{"formula": "tin monoarsenide", "sg": "I4mm, No. 107", "xc": "r2SCAN+rVV10", "free-carrier plasma energy without interband screening [eV]": 7.28, "minimum principal-axis bare plasma energy ħω_p,min [eV]": 2.72, "lowest bulk plasmon energy [eV]": 15.82, "interband threshold energy E_ib [eV]": 1.18, "solar-weighted absorptance of an optically thick sample [%]": 37, "fraction of daylight transmitted by a 10-nm-thick film [%]": 13}
{"formula": "CaLaAuIn", "sg": "F-43m, No. 216", "xc": "DFT-r2SCAN", "free-carrier plasma energy without interband screening [eV]": 4.57, "lowest bulk plasmon energy [eV]": 10.73, "plasmonic quality factor −ε_1/ε_2 at 633 nm": 0.30, "solar-weighted absorptance of an optically thick sample [%]": 41, "fraction of daylight transmitted by a 10-nm-thick film [%]": 28, "interband ε_2 averaged over 800–2500 nm": 23}
{"formula": "LaAgGa3", "sg": "I4mm", "xc": "DFT-r2SCAN", "free-carrier plasma energy without interband screening [eV]": 4.32, "minimum principal-axis bare plasma energy ħω_p,min [eV]": 3.55, "lowest bulk plasmon energy [eV]": 13.08, "plasmonic quality factor −ε_1/ε_2 at 633 nm": 0.27, "solar-weighted absorptance of an optically thick sample [%]": 38, "fraction of daylight transmitted by a 10-nm-thick film [%]": 21}
{"formula": "SrPd4In6", "sg": "I-42m, No. 121", "xc": "DFT-r2SCAN", "free-carrier plasma energy without interband screening [eV]": 3.53, "minimum principal-axis bare plasma energy ħω_p,min [eV]": 3.37, "lowest bulk plasmon energy [eV]": 11.14, "solar-weighted absorptance of an optically thick sample [%]": 41, "fraction of daylight transmitted by a 10-nm-thick film [%]": 20, "hyperbolic bandwidth [eV]": 0.00}